tetragonal CaPt2AuB (space group No. 107); r2SCAN; bulk modulus: 153 GPa
orthorhombic Cu2FeAlO4 (space group No. 31); r2SCAN+U; highest vibration at Γ, without the longitudinal shift: 747 cm⁻¹; share of the strongest infrared line in the strength of all: 20 %; strength of the strongest infrared line: 900 km/mol per formula unit; strength per volume of all the infrared lines: 49.13 km/mol per Å³; frequency of the strongest infrared line: 706 cm⁻¹
famatinite Ga3AlAs4; r2SCAN+rVV10; density: 4.93 g/cm³; energy above competing phases: 3 meV/atom; cohesive energy: 3.61 eV/atom
orthorhombic YTaRhIrSb2 (space group No. 24); r2SCAN; volume: 21.2 Å³ per atom
monoclinic gallium orthovanadate (GaVO4) (space group No. 12); a learned potential, harmonic, on a structure that the potential relaxed and DFT didn't; lowest optical phonon at Γ (negative if imaginary) by a learned potential: 106 cm⁻¹; highest phonon at Γ without the LO shift by a learned potential: 972 cm⁻¹; lowest phonon among the waves that double the cell (negative if imaginary) by a learned potential: 68 cm⁻¹; most imaginary phonon (negative, or 0 if there is none) by a learned potential: 0 cm⁻¹; top of the phonon spectrum by a learned potential: 1061 cm⁻¹; mean phonon frequency by a learned potential: 411 cm⁻¹
tetragonal LiSc2O3 (space group No. 139), spin-orbit: if heavy; r2SCAN; logarithmic mean energy of the phonons that couple in r2SCAN, with any correction for spin-orbit coupling: 33.9 meV; London penetration depth without defects in r2SCAN, with any correction for spin-orbit coupling: 51 nm; coherence length without defects in r2SCAN, with any correction for spin-orbit coupling: 356 nm; spread of the superconducting gap over the Fermi surface in r2SCAN, with any correction for spin-orbit coupling: 71 %; product of λ and the phonons' mean square energy in r2SCAN, with any correction for spin-orbit coupling: 709 meV²
hexagonal Li2Cd (space group No. 180); r2SCAN; formation energy: -0.18 eV per atom
rhombohedral Lu4TiSn3O14 (space group No. 166); r2SCAN; net magnetic moment: 0.00 μB per atom
monoclinic Cs6Cu2Si2PoTe7 (space group No. 4); HSE06; calculated least direct gap: 2.14 eV; density: 4.61 g/cm³; energy above competing phases: 29 meV/atom
orthorhombic Al5RhTe3O18 (space group No. 35), (010) surface plane; r2SCAN (remark: may be polar); surface energy: 1.52 J/m²
monoclinic Ag4Cd4Ga3AlTe6Se6 (space group No. 3); r2SCAN; net magnetic moment: 0.00 μB per atom
LuCu4Sc3O4Se4 (space group P4mm); r2SCAN; density: 6.51 g/cm³; energy above competing phases: 58 meV/atom; cohesive energy: 5.37 eV/atom
tetragonal KMn2HTe2 (space group No. 123); r2SCAN+rVV10; density: 4.79 g/cm³; energy above competing phases: 36 meV/atom; cohesive energy: 3.18 eV/atom
Sn7Ir3O20 (space group Cmmm); r2SCAN; density: 8.15 g/cm³; energy above competing phases: 59 meV/atom; cohesive energy: 4.90 eV/atom
cubic Zr3TiNi2 (space group No. 227); r2SCAN (remark: the magnetic order is undecided); net magnetic moment: 0.09 μB per atom
tetragonal Ta2Ru4ZnSn (space group No. 141); HSE06; calculated least direct gap: 0.26 eV; density: 13.11 g/cm³; energy above competing phases: -132 meV/atom
KSrBiTeO6 (space group P-1), temperature: 300, bands: hse06, carriers: holes, doping: 19; derived from HSE06 and from r2SCAN's bands fitted to HSE06's (with spin-orbit coupling); calculated band gap with spin-orbit coupling: 2.14 eV
triclinic calcium pyrovanadate (Ca2V2O7) (space group No. 2); r2SCAN; lattice thermal conductivity along a at 300 K by the Boltzmann equation in r2SCAN: 2.76 W/(m K); lattice thermal conductivity along b at 300 K by the Boltzmann equation in r2SCAN: 2.28 W/(m K); lattice thermal conductivity along c at 300 K by the Boltzmann equation in r2SCAN: 2.14 W/(m K); free path beyond which half of the heat is carried at 300 K by the Boltzmann equation in r2SCAN: 9.1 nm; mean lattice thermal conductivity with one isotope of each element at 300 K by the Boltzmann equation in r2SCAN: 2.46 W/(m K); share of the heat-carrying phonons' scattering that is by four-phonon collisions at 300 K by the Boltzmann equation in r2SCAN: 12.4 %
trigonal Mg6ZrS8 (space group No. 164); HSE06; formation energy: -1.57 eV per atom
tetragonal PtPaSe (space group No. 129); r2SCAN+rVV10; formation energy: -1.35 eV per atom
2H-niobium(IV) selenide; r2SCAN; width of the hyperbolic range of photon energy: 0.00 eV; chroma C*: 7; lightness L*: 64; redness a*: -2; yellowness b*: -7; share of sunlight that a flat surface absorbs: 67 %
tetragonal ZnGaAlS4 (space group No. 82); r2SCAN; net magnetic moment: 0.00 μB per atom
Na2LiTaNb2O6 (space group R3m); r2SCAN, harmonic; lowest optical phonon at Γ (negative if imaginary) by r2SCAN: 48 cm⁻¹; highest phonon at Γ without the LO shift by r2SCAN: 707 cm⁻¹; lowest phonon among the waves that double the cell (negative if imaginary) by r2SCAN: 20 cm⁻¹; most imaginary phonon (negative, or 0 if there is none) by r2SCAN: 0 cm⁻¹; top of the phonon spectrum by r2SCAN: 714 cm⁻¹; mean phonon frequency by r2SCAN: 368 cm⁻¹
chalcopyrite MgSnP2; r2SCAN; density: 3.40 g/cm³; energy above competing phases: -10 meV/atom; cohesive energy: 3.35 eV/atom
trigonal YCdSbTe (space group No. 156); HSE06; formation energy: -0.94 eV per atom
Mg2CdZnSe4 (space group I-42m); ensemble Monte Carlo (on r2SCAN's valleys corrected by HSE06); mean velocity of electrons over their first 50 nm at 100 kV/cm: 2.52 10⁷ cm/s; drift velocity of electrons at 100 kV/cm: 1.35 10⁷ cm/s
LaCu2BS4 (space group P3121); HSE06; calculated least direct gap: 2.27 eV
orthorhombic Fe2Se3S (space group No. 31); r2SCAN+rVV10; formation energy: -0.38 eV per atom
Cs2Cu2GeO4 (space group Fddd); r2SCAN+U; volume: 23.5 Å³ per atom
triclinic SrPb3Cu8O8 (space group No. 2); r2SCAN+U; formation energy: -1.04 eV per atom
CrWO4 (space group P-421m); Boltzmann equation in r2SCAN; share of the lattice thermal conductivity that is tunnelling between modes at 300 K by the Boltzmann equation in r2SCAN: 2.18 %; mean width of the phonons, as a share of their frequency, at 300 K by the Boltzmann equation in r2SCAN: 0.98 %
orthorhombic NaBi(CO3)2 (space group No. 26); HSE06; calculated least direct gap: 5.15 eV